Simulation summary

According to r2SCAN+rVV10, a 2-atom Ti cluster on bare CoSi2(111), ending in a Si-Co-Si trilayer (lowest flat-lying form) has a minimum Ti-Ti interatomic distance in the cluster of 2.60 Å, a nearest-neighbor distance to a surface Co atom of 2.19 Å, a Σq_Bader over the cluster atoms of 2.13 e, a Hirshfeld net spin population N↑ − N↓ of the cluster of 1.5 Bohr magnetons and an E_adh (vs. isolated cluster at its as-adsorbed geometry, positive if bound) of 9.47 eV.